Calculated properties

| Crystal | Case | Method | Result |
|---|---|---|---|
| second transition state in the aqueous cleavage of the Si-H bond of SiH2(NH2)-H (a cluster model of hydrogen-rich nitride or polysilazane) by F⁻ | 3 further explicit waters, etchant at 1 mol/L, associative path; at this point: H transfer | B3LYP-D4/C-PCM | Si-H distance (bond to the leaving group) 1.490 Å; magnitude of the imaginary frequency 1037 cm-1 |
| first intermediate in the aqueous cleavage of the Si-H bond of SiH-H on an edge of a ten-atom cage cut from silicon and capped with H, as on a (100) face (a cluster model of silicon) by OH⁻ with N(CH3)4⁺ | 3 further explicit waters, etchant at 1 mol/L, its parts already together, associative path; at this point: adduct | B3LYP-D4/C-PCM | Si-H distance (bond to the leaving group) 1.484 Å; Si-O distance (new bond) 1.770 Å; angle between the new bond and the bond to the leaving group 100 degrees |